First-principles data

When inward diffusive transport of F at the mixed Si–Ti termination of TiSi(210) (axes b < c < a, 1.0 F atoms/nm², from its most stable site on the surface to that up to 2.15 Å deep) is calculated with r²SCAN+rVV10 on rescaled rev-vdW-DF2 geometries (remark: not checked against measurements), the effective barrier for the overall process, ZPE not included is 3.27 eV.
When the transition state of the gas-phase insertion MoH2(EtCp)2 + SiH2 → MoH(EtCp)2(SiH3) (singlet PES, step 2/2) is calculated with ωB97X-D3(BJ), the Mo–H separation for the bond that undergoes scission in the reaction is 2.07 angstrom, the Mayer bond order (MBO) of the Mo–H bond cleaved during the reaction is 0.27, the Mo-Si bond distance (bond that forms during the reaction) is 2.72 angstrom, the Mayer bond order for the molybdenum–silicon bond established in the course of the reaction is 0.67, the Si-H bond distance (bond that forms during the reaction) is 1.59 angstrom and the Mayer bond order for the silicon–hydrogen bond established in the course of the reaction is 0.70.
When a Ga atom (bonded to 5 O; 3.81 Å from the defect) at interstitial H (charge -1; as a hydroxyl; nearest metals Ga at 2.3 Å, Zn at 2.6 Å, Ga at 2.6 Å, In at 2.8 Å and Zn at 2.9 Å) in amorphous In-Ga-Zn-O (In:Ga:Zn = 1:4:1) is calculated with r²SCAN (remark: such values missed their lab check; a learned potential made the glass; metals trap two of the electrons, and in HSE06 such forms are almost never as stable as charge +1; includes a lasting rearrangement of the glass), the ⁷¹Ga quadrupole coupling constant (C_Q) is -10.3 MHz and the asymmetry parameter η of the electric field gradient tensor is 0.06.
When Mn-substituted SiGe (F-43m, 1.56% Mn occupancy on the Ge site, 3.7×10²⁰ cm⁻³) (ordered-alloy model without spin-orbit coupling, periodic arrangement of neutral dopant atoms, undoped bulk r2SCAN cell dimensions) is calculated with LAK on r²SCAN geometries (remark: not checked against measurements; its carriers are neither clearly free nor bound; the valence band edge is ill-defined), the calculated band-centre energy of the second-lowest majority-spin gap-state band, referenced to the VBM is 0.39 eV, the calculated lower edge of the second-lowest majority-spin in-gap impurity band relative to the valence band maximum is 0.19 eV, the calculated top of the second-lowest majority-spin impurity band in the gap above the valence band edge is 0.58 eV, the occupation of the second majority-spin in-gap impurity band counted up from the lowest is 5 %, the share on Mn of the second-lowest majority-spin impurity band in the gap is 25 % and the projected weight on the manganese dopant's neighbours of the second-lowest majority-spin impurity band in the band gap is 23 %.
We ran harmonic transition-state theory on rev-vdW-DF2 on the reaction HCOOH* → HCOO* + H* on Ir(211) precovered with 1.6 acac per nm² (1.82 nm² cell, acac: acetylacetonate) (remark: this method missed its lab check on clean surfaces' barriers; the layer rearranges into a lower form than its reference; the layer has a lower arrangement that the search missed; counts from the reactant's rearranged layer; the top may be too high, as its layer is in a higher form than the reactant's; the search may have missed a lower arrangement of the layer) and found that its log₁₀ of the forward rate constant k<sub>f</sub> (s⁻¹) at 200 °C is 11.2, its log₁₀ of the forward rate constant k<sub>f</sub> (s⁻¹) at 300 °C is 11.5, its log₁₀ of the forward rate constant k<sub>f</sub> (s⁻¹) at 400 °C is 11.7 and its 300 °C reverse rate constant per site at unit coverages, log10(k/s⁻¹) is 0.2.
We ran PBEsol on rescaled r²SCAN geometries on a freestanding NW (wire axis ∥ [111], D = 0.87 nm) of ruthenium silicide (RuSi) in Pm-3m (24 atoms/cell, cell formula Ru<sub>12</sub>Si<sub>12</sub>) (remark: not checked against measurements) and found that its energy per atom relative to the bulk crystal at 0 K is 0.865 eV per atom and its surface excess energy based on nominal area at 0 K is 2.43 J/m^2.
When an ordered monolayer of the phosphonic acid C8H19O3P (R-PO(OH)2 → RPO3H* + ½ H2, R = octyl) on unmodified copper (110) is calculated with rev-vdW-DF2 (remark: this kind of calculation missed its lab check), the most favourable monolayer density in terms of energy per molecule (of 3.19, 3.72 and 4.46) is 4.46 molecules/nm².
We ran optB88-vdW//rev-vdW-DF2 on CH3F adsorbed on Al/Cu-terminated η2-CuAl(001) (axes b < c < a) (remark: the same calculation in rev-vdW-DF2 missed its lab check) and found that its adsorption energy E<sub>ads</sub> (negative = bound) is -0.43 eV and its E<sub>form</sub> (ref. CH<sub>4</sub>(g), HF(g), H<sub>2</sub>(g)) is 0.65 eV.
When the Pt_Si–H complex near the Si(001)/Si<sub>3</sub>N<sub>4</sub> interface (at a depth of 3.9 Å in the Si from interface 1) is calculated with r²SCAN (remark: one site in one model; not checked against measurements), the detachment energy of hydrogen as a free atom, with the charge state staying at +1 is 2.22 eV, the detachment energy of hydrogen as a free atom, with the charge state staying at 0 is 2.08 eV, the detachment energy of hydrogen as a free atom, with the charge state staying at -1 is 2.40 eV, the detachment energy of hydrogen as a free atom, with the charge state staying at -2 is 2.45 eV, the E<sub>b</sub> vs. free H atom (E<sub>F</sub> = E<sub>V</sub> of Si, positive if bound) is 2.16 eV and the hydrogen binding energy referenced to the free atom for a Fermi level in the middle of the silicon band gap (positive when bound) is 2.08 eV.
We ran rev-vdW-DF2//r²SCAN+rVV10 on the reaction HI(g) → I(surface) + 1/2 H2(g) on silicon (100) surface, initially bare with p(2×2) buckled dimers, with 8.5 × 10¹⁴ I atoms/cm² adsorbed (1.18 nm^2 surface supercell) (remark: r2SCAN+rVV10 missed its lab check on metals; a rebuilt layer, which a real surface needn't reach) and found that its avg. reaction energy, zero to current coverage is -1.32 eV.
We ran r²SCAN + harmonic transition-state theory on I migration by the interstitial mechanism in PtAl2 in Fm-3m (at rest I takes a site of Pt and pushes that atom out) (remark: not checked against measurements; the lowest interstitial has a host atom off its site, which may take a high barrier to reach; in the undisturbed crystal it would dissolve less, bind to vacancies much more strongly and perhaps move faster) and found that its log10 of the diffusion coefficient in m²/s at 100 °C is -41.6, its log10 of the diffusion coefficient in m²/s at 400 °C is -25.8, its log10 of the diffusion coefficient in m²/s at 800 °C is -18.6, its apparent activation energy of the diffusion coefficient at 400 °C is 2.61 eV and its log10 of the diffusion pre-exponential factor D<sub>0</sub> (m²/s) at 400 °C is -6.3.
When the reaction Zr-O-H* + Ti(OMe)4 → Zr-O-Ti(OMe)3* + MeOH (next cycle's ligand exchange; following O-H* + ZrCl4 → O-ZrCl3* + HCl and then O-ZrCl3* + H2O → O-ZrCl2(OH)* + HCl and then O-ZrCl2(OH)* + H2O → O-ZrCl(OH)2* + HCl and then O-ZrCl(OH)2* + H2O → O-Zr(OH)3* + HCl; the grafted Zr is bonded to one O and one OH of the surface) on α-cristobalite SiO<sub>2</sub>(101) surface with 4.9 single silanol groups/nm² (slab area 1.63 nm² per cell) is calculated with transition-state theory on r²SCAN+rVV10 (remark: this method missed its lab check on barriers; the products lie above the transition state), the base-10 log of the elementary-step rate constant, in s⁻¹, from the adsorbed initial state at 100 °C is 3.0, the base-10 log of the elementary-step rate constant, in s⁻¹, from the adsorbed initial state at 200 °C is 5.2, the base-10 log of the elementary-step rate constant, in s⁻¹, from the adsorbed initial state at 300 °C is 6.6 and the base-10 log of the elementary-step rate constant, in s⁻¹, from the adsorbed initial state at 400 °C is 7.6.
We ran optB88-vdW on rev-vdW-DF2 geometries on an ordered monolayer of the phosphonic acid C6H7O3P (R-PO(OH)2 → RPO3H* + ½ H2, R = phenyl) on unmodified nickel (111) (packing density 4.81 molecules/nm², 2 per supercell) (remark: this kind of calculation missed its lab check; such changes were mostly too negative; noisy by about 0.05 eV) and found that its Φ<sub>coated</sub> − Φ<sub>uncoated</sub> is -1.54 eV.
When the elementary step SiH<sub>2</sub>Cl<sub>2</sub>* → SiH<sub>2</sub>Cl* + Cl* on tetragonal WSi<sub>2</sub>(112) (Si termination) with N(CH<sub>3</sub>)<sub>2</sub> pre-adsorbed at 4.0 per nm² (cell cross-section 1.24 nm^2) is calculated with harmonic transition-state theory on RPBE//rev-vdW-DF2 (remark: the barrier may be too high, as the path starts above the reactants' lowest state), the 300 °C reverse rate constant per site at unit coverages, log10(k/s⁻¹) is -4.8 and the common logarithm of the reaction probability per surface collision from the gas phase at 300 °C, layer blocking not included is -25.1.
We ran HSE on aluminum on the titanium site neighboring a hydrogen interstitial in rutile TiO<sub>2</sub> (charge -1, spin 1/2, about C1 symmetry, nucleus: Ti with 6 O at 1.87 to 2.05 Å, 2.89 Å from the atom with the most spin) (remark: not checked against measurements) and found that its e²qQ/h of ⁴⁷Ti is 15.9 MHz and its η<sub>Q</sub> is 0.21.
We ran r²SCAN with HSE06 band edges on manganese on the aluminum site in scandium aluminum nitride (ScAl<sub>7</sub>N<sub>8</sub>) in Cm (ordered alloy, Wyckoff position 2a, coordinated by 4 N at an average distance of 1.91 Å) (remark: a further charge may be stable; this method missed its lab check) and found that its highest stable defect charge state is 2 e and its minimum stable charge state is -1 e.
When the gas-phase dissociative electron attachment e⁻ + GaCl<sub>2</sub>(hfac) → GaCl<sub>2</sub> + hfac⁻ (hfac: hexafluoroacetylacetonato) is calculated with ωB97M-V//ωB97X-D3(BJ) (remark: not checked against measurements), the 0 K thermochemical limit for the reaction is 0.36 eV.
When an H atom (neighbours Ga at 1.69 Å (which has 3 O), In at 1.92 Å (4 O); nearest O at 2.68 and 2.74 Å) at an O vacancy with one H 3.2 Å away (charge -1; as H on metal; the missing O was bonded to 3 In and 1 Ga; the metals nearest to the vacant site are Zn at 1.4 Å, In at 1.8 Å, In at 2.3 Å, Ga at 3.0 Å and Ga at 3.5 Å) in low-density a-InGaZnO<sub>4</sub> (ρ = 5.53 g/cm³) is calculated with HSE06 on r²SCAN geometries (remark: such values missed their lab check, which had only other elements; a learned potential made the glass; metals trap two of the electrons, and in HSE06 such forms are almost never as stable as charge +1; includes a lasting rearrangement of the glass), the NQCC C_Q for ²H is 0.065 MHz and the asymmetry parameter η of the electric field gradient tensor is 0.35.
We ran r²SCAN on an O atom (bonded to 3 In and 1 Zn; 3.93 Å from the defect) at interstitial H (charge -1; as a hydroxyl; nearest metals Ga at 2.6 Å, In at 2.7 Å, In at 2.7 Å, Zn at 2.8 Å and Zn at 2.8 Å) in amorphous In-Ga-Zn-O (In:Ga:Zn = 3:1:2) (remark: not checked against measurements; a learned potential made the glass; metals trap two of the electrons, and in HSE06 such forms are almost never as stable as charge +1; includes a lasting rearrangement of the glass; without the cell's charged background, about 0.2 eV higher per unit of positive charge; with the core hole its sign may differ) and found that its O 1s XPS binding energy shift (initial-state approximation) referenced to the mean of all O sites in the defect-free film is -0.01 eV and its initial-state O 1s core-level shift (CLS) from the same atom's binding energy in the pristine structure is -0.07 eV.
We ran r²SCAN on an O atom (bonded to 3 In; 1.58 Å from the defect) at interstitial H (charge +1; as a hydroxyl; nearest metals Ga at 2.3 Å, Ga at 2.6 Å, In at 2.7 Å, Ga at 2.8 Å and In at 3.0 Å) in amorphous In-Ga-Zn-O (In:Ga:Zn = 1:2:1) (remark: such values missed their lab check; a learned potential made the glass; the sign means little, as η is near 1) and found that its ¹⁷O QCC (C_Q) is 2.46 MHz and its asymmetry parameter η of the electric field gradient tensor is 0.99.
We ran r²SCAN on Ge (Fd-3m) with Zn on 0.781% of the Ge sites (3.4×10²⁰ cm⁻³) (periodic array of neutral dopants, at the undoped r2SCAN lattice, conduction band edge taken at L) (remark: not checked against measurements) and found that its (E<sub>VBM</sub> − E<sub>F</sub>)_SOC − (E<sub>VBM</sub> − E<sub>F</sub>)_noSOC for the rigid-band pristine host with the same number of holes is 0.091 eV.
We ran RPBE//rev-vdW-DF2 on the cleavage of one H atom from adsorbed CH<sub>4</sub> to form CH<sub>3</sub>* and H* on the Sc/Si termination of ScSi(010) (axes chosen so that c < a < b) and found that its activation barrier relative to the adsorbed reactant is 1.32 eV and its E<sub>TS</sub> relative to the gas-phase reactant is 1.37 eV.
When a Zn atom (neighbours O at 1.94, 1.98 and 2.01 Å; H at 1.71 Å; nearest metal Zn at 3.01 Å; 1.71 Å from the defect) at an O vacancy holding two H (charge +2; as one H on metal and a hydroxyl; the missing O was bonded to 4 Zn; nearest metals Zn at 1.9 Å, Zn at 1.9 Å, Zn at 2.0 Å, Zn at 2.0 Å and Ga at 3.6 Å) in amorphous In-Ga-Zn-O (In:Ga:Zn = 5:1:6) is calculated with r²SCAN ΔSCF (remark: not checked against measurements; a learned potential made the glass; without the cell's charged background, about 0.2 eV higher per unit of positive charge), the Zn 2p XPS binding energy shift vs. the mean over Zn atoms in the defect-free film is 0.38 eV.
We ran HISS on sulfur on the oxygen site neighboring an oxygen vacancy in monoclinic Ga<sub>2</sub>O<sub>3</sub> (3-fold Ga-coordinated O site (mean distance 1.91 Å) and 3-fold Ga-coordinated O site (mean distance 1.91 Å), total magnetic moment 1 μB for q = +1 and 0 μB for q = 0, metastable configuration for q = 0) (remark: one charge is never the lowest (negative U); one vibration describes it poorly; the host also self-traps holes; such barriers missed their lab check, and real ones can be far lower) and found that its classical hole capture barrier at charge 0 from the configuration coordinate diagram is 0.84 eV and its ΔE<sub>b</sub> for h⁺ capture (Marcus), initial charge state 0 is 0.56 eV.